Calculated properties

According to GGA-PBEsol, Al1 Cl6 Mg1 Tl1 (P312) has a lowest optical phonon frequency at Γ (imaginary shown as negative) of 41.02 cm^-1, an average ε∞ of 3.150, a n_avg (long-wavelength limit, mean over directions) of 1.775 and an optical birefringence (extraordinary minus ordinary) of 0.022.

According to r2SCAN+D3(BJ), Mo3 S4 Te4 Ti1 (P3m1) has a lowest optical phonon frequency at Γ (imaginary shown as negative) of 16.14 cm^-1.

According to LDA, Ga1 Ge1 Sb1 Se1 (P3m1) (remark: doubtful: it relaxed to a cell whose proportions differ from the given one's by over 8%) has a lowest optical phonon frequency at Γ (imaginary shown as negative) of 49.86 cm^-1.

At the r²SCAN level, Al2PAs (P-4m2) (at 4 GPa) shows a lowest optical phonon frequency at Γ (imaginary shown as negative) of 122.9 cm^-1, an average lattice thermal conductivity at 300 K of 69.18 W/m·K, a lattice thermal conductivity perpendicular to the c axis at 300 K of 72.69 W/m·K, a κL along the c axis at 300 K of 62.17 W/m·K and a κl,avg (300 K, no isotope scattering) of 69.18 W/m·K.